Simulation summary

Crystal & Space group & System & Functional & Lowest optical phonon at the zone centre (negative if imaginary) [cm⁻¹] \\
\hline
intermetallic LuPd & Cmcm & cell parameters taken from YPd & r²SCAN & 79.26 \\
Sc3Sb2 & R-3m & - & r²SCAN & 49.84 \\
La6Ga2NO & Fm-3m & - & PET-OMAD-S (machine-learned potential) & -36.53 \\
B2 NiMn & Pm-3m & under uniaxial strain of +4.5% in the [111] direction, other dimensions fixed & HSE06 & 210.9 \\
B$_{2}$CTe & I-42d & - & MACE-MPA-0 (machine-learned potential) & 172.8 \\
Hf$_{4}$AuC$_{2}$As & P-6m2 & - & PET-OMat-S (machine-learned potential) & 57.23 \\
Cd3SnSeTe3 & R3m & on the lattice of Cd3ZnSeTe3 & PBEsol & -31.74 \\
MgGeAs$_{2}$ & I-42d & - & HSE06 & 76.49 \\
MgGeS$_{3}$ & R-3 & - & PBEsol & 100.7 \\
FeSi-type PtAl & - & shear strain of +2.25% between the [110] and [001] directions & SevenNet-0 (machine-learned potential) & 64.64 \\
BiNaO₆Sc₂ & R3 & external pressure of 8 GPa & PBEsol & 156.6 \\
intermetallic Li$_{3}$In & Fm-3m & at 3 GPa & BEEF-vdW & 247.5 \\